Calculated properties

1. Sr2CrN3 (P-1), external pressure of 3 GPa: r2SCAN me* 1.34 m0